compound & symmetry & case & functional & mean outward displacement of first-shell atoms from the defect site [Å] & largest host-atom relaxation distance [Å] \\
\hline
Ru₂IrSi₃ & #123 & Va_Ru⁰, supercell size: 24 atoms & r²SCAN & -0.125 & 0.148 \\
La₂Ir₃PdSi₄ & #115 & Va_Si⁰ (site 1 of 3), supercell size: 30 atoms & r²SCAN & -0.018 & 0.039 \\
ZrPdSn & P63/mmc & neutral Sn vacancy, 36-atom cell & r²SCAN & -0.034 & 0.368 \\
MgCd3Hg4Te8 & Pm & neutral Cd vacancy (site 3 of 3), 32-atom cell & r²SCAN & -0.208 & 0.251 \\
Mg₃Pd₁₂Al & #123 & Va_Pd⁰ (site 4 of 5), supercell size: 32 atoms & r²SCAN & -0.038 & 0.077 \\
Au₇GaSn₂Sb₂ & #139 & Va_Au⁰ (10-fold site), supercell size: 24 atoms & r²SCAN & -0.195 & 0.736 \\
YFe₃Ni₂ & #191 & Va_Y⁰, supercell size: 36 atoms & r²SCAN & -0.346 & 0.346 \\
Zr2Nb2C3 & R3m & neutral Nb vacancy (3-fold site), 28-atom cell & r²SCAN & 0.078 & 0.087 \\
MgSc₂Al₉ & #123 & Al_Sc⁰, supercell size: 48 atoms & r²SCAN & -0.050 & 0.067 \\
Cd₆HgTe₇ & #1 & Va_Cd⁰ (site 1 of 6), supercell size: 28 atoms & r²SCAN & -0.235 & 0.266 \\
HgTeSe₂ & #12 & Te_Hg⁰, supercell size: 36 atoms & r2SCAN+D3(BJ) & 0.244 & 0.510 \\
TaSiC₂ & #160 & Va_Ta⁰, supercell size: 28 atoms & r²SCAN & 0.093 & 0.096 \\
In₂HgTe₂ & #2 & Te_In⁰ (next to 6 Te), supercell size: 30 atoms & GGA-PBEsol & 0.039 & 0.190 \\
Ca₂LaCu₄Si₄ & #71 & Cu_Si⁰ (3-fold site), supercell size: 33 atoms & r²SCAN & 0.064 & 0.091 \\
VRu₂Zn & #225 & Zn_V⁰, supercell size: 32 atoms & r²SCAN & 0.007 & 0.007 \\
IrBiO₄ & #2 & Va_Bi⁰, supercell size: 36 atoms & r²SCAN & -0.019 & 0.276 \\
Cd6HgS3Te4 & R3m & neutral Cd vacancy (site 1 of 6), 42-atom cell & GGA-PBEsol & -0.379 & 0.383 \\
Ga₄Al₂P₃Sb₃ & #156 & Va_Al⁰ (next to 3 P and 1 Sb), supercell size: 36 atoms & r²SCAN & -0.488 & 2.038 \\
MgCoB & #129 & Co_B⁰, supercell size: 24 atoms & r²SCAN & 0.078 & 0.080 \\
MgAg₂TeSe₄ & #74 & Se_Ag⁰ (site 1 of 2), supercell size: 32 atoms & r²SCAN & -0.023 & 0.068 \\
MoPd₄ & #87 & Va_Mo⁰, supercell size: 30 atoms & r²SCAN & 0.010 & 0.036 \\
scheelite-type BaWO4 & I41/a & neutral W vacancy, 24-atom cell & r²SCAN & -0.485 & 0.513 \\
Au₃In₄ & #12 & Va_In⁰ (10-fold site), supercell size: 28 atoms & r²SCAN & -0.063 & 0.202 \\
TlAlI4 & P21/c & neutral I vacancy (site 2 of 4), 24-atom cell & r²SCAN & -0.259 & 0.581 \\
PdNb2S6 & C2/m & neutral S vacancy (site 1 of 3), 27-atom cell & r2SCAN+rVV10 & 0.114 & 0.238 \\
Sr2LaMn2O7 & I4mm & neutral O vacancy (site 4 of 5), 48-atom cell & r²SCAN & 0.014 & 0.249 \\
Be₂Zn₃S₃Se₂ & #160 & Va_S⁰ (next to 1 Be and 3 Zn), supercell size: 40 atoms & r²SCAN & -0.224 & 0.369 \\
Tl2SiSe3 & P-1 & neutral Se-on-Tl antisite (8-fold site), 36-atom cell & r²SCAN & 0.055 & 0.384 \\
HfCrCo & #38 & Va_Hf⁰ (next to 5 Co, 7 Cr and 4 Hf), supercell size: 36 atoms & r²SCAN & -0.027 & 0.408 \\
La₇Bi₃N₂ & #139 & Va_La⁰ (site 3 of 3), supercell size: 24 atoms & r²SCAN & 0.128 & 0.219 \\
AuAgCu2 & Pmmm & neutral Cu-on-Ag antisite, 32-atom cell & r²SCAN & -0.064 & 0.079 \\
Fr2AsOF5 & I4mm & neutral F vacancy (site 1 of 2), 36-atom cell & r²SCAN & 0.014 & 0.114 \\